Computed values

Compound, Symmetry, Theory, Formation energy from the elements [eV atom⁻¹]
Na2Mn2O3, "P4_32_12, tetragonal", r²SCAN+U, -1.8